Q: What does RPBE-D3//r2SCAN+rVV10 give for HF on the clean, siloxane-closed (0001) surface of α-quartz SiO2 (molecular adsorbate, areal density 0.70 nm⁻²) (remark: not checked against measurements)?
A: The E_ads (negative for stable adsorption) is -0.22 eV.